Simulation summary

* Y₂CdS₄ (space group Fd-3m, cubic), using the Sc₂CdS₄ cell parameters: DFT-r2SCAN average nearest-neighbor distance ⟨dNN⟩ 2.494 Å, average nearest-neighbor distance at the 6-coordinate Y site 2.640 Å